Computed values

Task: estimate the PBEsol (partly with r2SCAN force constants) + T-matrix and Boltzmann transport result for P on O's site in wurtzite ZnO (P63mc) (neutral, 1 unpaired electron, 1e20 defects/cm³) (remark: the same calculation in r2SCAN missed its lab check; leaves out scattering by the defect's spin or reorientation; the change in the bonds probably reaches beyond the atoms calculated; the longest shear waves are probably too slow; sensitive to a small gap between the defect's levels).
Answer: average inverse relaxation time for phonon-defect scattering at 0.5 THz (force-constant change ΔK only) 0.23 ns⁻¹ and average inverse relaxation time for phonon-defect scattering at 1 THz (force-constant change ΔK only) 3.1 ns⁻¹

Task: estimate the HSE06-D3(BJ)//r2SCAN+rVV10 result for the reaction N-H* + HfCl4 → N-HfCl3* + HCl at a full inhibitor layer of butyltrihydroxysilane (bound by Si(nBu)(OH)3 + NH2* → SiC4H11O3* + NH3; 3.4 per nm²) on amorphous Si3N4 with 4.3 NH2 and 4.3 NH per nm² (1.16 nm² cell) (remark: not checked against measurements; an unconfirmed saddle; its edge-sharing tetrahedra may be unusually reactive; one patch of a glass that a learned potential made; the slab has a lower form).
Answer: ETS relative to the separated reactants 1.25 eV, energy barrier with respect to the adsorbed state 2.29 eV and change in transition-state energy due to the inhibitor (inhibited − uninhibited, most favorable site on each) 2.74 eV

Q: What does transition-state theory on optB88-vdW//r2SCAN+rVV10 give for (1-ethyl-1,4-cyclohexadiene)(ethylbenzene)ruthenium adsorbed on a full inhibitor layer of butylphosphonic acid (bound by BuPO3H2 + OH* → PC4H10O3* + H2O; 3.4 per nm²), less one molecule per cell, on amorphous SiO2 with 4.1 OH per nm² (1.45 nm² cell) (remark: not checked against measurements; one patch of a glass that a learned potential made; the slab has a lower form; with estimated vibrations)?
A: The Arrhenius desorption activation energy of the intact molecule at 250 °C is 1.33 eV, the log10 of the rate coefficient for molecular desorption in s⁻¹ at 150 °C is 3.3, the log10 of the rate coefficient for molecular desorption in s⁻¹ at 250 °C is 6.3 and the log10 of the rate coefficient for molecular desorption in s⁻¹ at 350 °C is 8.3.

Q: What does r2SCAN-D4/SMD//B3LYP-D4 give for acidic hydrolysis of [GeF4-F]⁻ at the Ge-F bond by H3O⁺(aq) (microsolvated by 3 extra waters, 1 mol/L etchant, associative route) (remark: this method missed its lab check; the change with temperature is unreliable)?
A: The log10(k_Eyring/s⁻¹) per bond at 80 °C with 1 mol/L etchant is 3.9 and the log10(k_Eyring/s⁻¹) per bond at 160 °C with 1 mol/L etchant is 3.7.

Q: What does r2SCAN with HSE06 band edges give for titanium at the beryllium position in alpha-BeO (growth conditions chosen to minimise the dopant's formation energy, chemical potentials of -0.35 eV (Ti) and -0.67 eV (Be) referenced to the elements) (remark: not checked against measurements)?
A: The E_f(q = +2, EF = E_VBM) is -5.27 eV, the E_f(q = +1, EF = E_VBM) is -1.57 eV, the E_f(q = 0, EF = E_VBM) is 3.99 eV, the E_f(q = -1, EF = E_VBM) is 12.22 eV, the E_f(q = -2, EF = E_VBM) is 21.25 eV and the formation energy with the Fermi level at midgap is 3.21 eV.

Task: estimate the LAK on r2SCAN geometries result for an O atom (bonded to 2 In and 1 Ga; 3.28 Å from the defect) at an O vacancy holding one H (charge +1; as H on metal; the missing O was bonded to 1 In and 2 Ga; nearest metals Ga at 2.1 Å, In at 2.3 Å, Ga at 2.7 Å, Ga at 3.3 Å and In at 3.5 Å) in a-InGaO (In:Ga = 3:1) (remark: such values missed their lab check; a learned potential made the glass).
Answer: ¹⁷O QCC (C_Q) 5.82 MHz

Task: estimate the r2SCAN+rVV10 result for the reaction O-H* + Hf(NMe2)4 → O-Hf(NMe2)3* + HNMe2 (Hf(NMe2)4 = tetrakis(dimethylamido)hafnium) at a full inhibitor layer of butanethiol (bound by BuSH + OH* → C4H9S* + H2O; 3.3 per nm²), less one molecule per cell, on amorphous HfO2 with 6.7 OH per nm² (1.19 nm² cell) (remark: not checked against measurements; one patch of a glass that a learned potential made).
Answer: ΔE_rxn (separated reactants → adsorbed products) -1.95 eV

Task: estimate the PBE0-D3(BJ)//ωB97X-D3(BJ) result for the product complex of the gas-phase ligand exchange TiBr4 + AlI3 → TiBr3I + AlBrI2 (singlet) (remark: not checked against measurements).
Answer: enthalpy minus the summed enthalpies of the isolated reactants, all at 298 K -52.7 kJ mol⁻¹

Task: estimate the optB88-vdW//rev-vdW-DF2 result for the MoF5 + SiI3 → MoF4 + SiFI3 reaction with all species adsorbed on the Si-terminated (112) surface of the tetragonal phase of MoSi2 (remark: the same calculation in rev-vdW-DF2 missed its lab check; only an estimate, as no saddle converged).
Answer: activation barrier with respect to the separately adsorbed reactants 2.62 eV

Q: What does r²SCAN give for the Σ43 (335)[1-10] symmetric tilt grain boundary in fcc Ir (remark: may depend on the cell's size)?
A: The largest cavity radius, center to nearest nucleus is 2.12 Å.

Task: estimate the RPBE//rev-vdW-DF2 result for the surface reaction Al(CH3)2Cl(ads) + RuCl2(CO)3(ads) → Al(CH3)2Cl2(ads) + RuCl(CO)3(ads) on Al-terminated RuAl(100) (remark: this method puts whole depositions too far uphill).
Answer: ΔEr (each adsorbed species calculated separately) -0.14 eV

Task: estimate the r²SCAN result for Na on Cu's site next to interstitial H in Cu2O (Pn-3m) (charge 0, C1 but nearly Cs symmetry, local vibrational mode: the 3rd highest of 3).
Answer: fractional contribution of the defect's hydrogen atom to the kinetic energy of the mode 0.92 and vibration angle of the defect's H atom from a ⟨110⟩ direction 5 deg